Crystal	Space group	System	Theory	Remark	Surface energy γ [J/m^2]
MoIr3Al2 (110) surface	#123	film thickness 10.2 Å	MACE-MPA-0 (machine-learned potential)	-	2.4
ordered Hg0.5Zn0.5Te (110) surface	#122	film thickness 6.7 Å	LDA	doubtful: it includes the strain energy of another functional's geometry	0.3
Sc3Ru2IrAl3 (10-10) surface	#189	film thickness 17.6 Å	LDA	doubtful: it includes the strain energy of another functional's geometry	1.8
IrSbTe (001) surface	#198	film thickness 9.6 Å	PBEsol	-	1.2
orthorhombic platinum monosilicide (110) surface	#62	film thickness 9.1 Å	HSE06	doubtful: it includes the strain energy of another functional's geometry	1.6
AuIn8 (100) surface	#139	film thickness 9.8 Å	HSE06	doubtful: it includes the strain energy of another functional's geometry	0.3
NiAl2 (100) surface	#139	film thickness 10.0 Å	LDA	doubtful: it includes the strain energy of another functional's geometry	1.7
CsCdInP2 (100) surface	#12	film thickness 20.5 Å	MACE-MPA-0+D3(BJ) (machine-learned potential)	-	0.4
Pd2In (010) surface	#62	film thickness 10.4 Å	PBEsol	-	1.5
SnSeTe (010) surface	#62	film thickness 4.0 Å	WC	doubtful: it includes the strain energy of another functional's geometry	0.3
K2Pd3Te4 (001) surface	#69	film thickness 13.5 Å	r2SCAN	-	0.1
Au6Ag5Ge (010) surface	#12	film thickness 8.6 Å	PBEsol	-	1.1